First-principles data

We ran QSGW with the vertex on BeZnS<sub>2</sub> [I-42d] and found that its bandgap E<sub>g</sub> (QSGW + vertex) is 5.00 eV and its smallest direct gap in vertex-corrected quasiparticle self-consistent GW is 5.00 eV.

When Be2SeS [Pmn21] is calculated with QSGW with the vertex, the bandgap E<sub>g</sub> (QSGW + vertex) is 4.36 eV and the smallest direct gap in vertex-corrected quasiparticle self-consistent GW is 4.39 eV.